According to r2SCAN, with a core hole, monoclinic Cu2Te3 (C2/m, No. 12) has a mean Te 3d5/2 binding energy with a core hole of 572.57 eV and a range of the Te 3d5/2 binding energies over the sites of 0.45 eV.

At the r2SCAN, with a core hole level, monoclinic NbCuTe2 (P2_1/m, No. 11) shows a mean Te 3d5/2 binding energy with a core hole of 572.75 eV and a range of the Te 3d5/2 binding energies over the sites of 0.45 eV.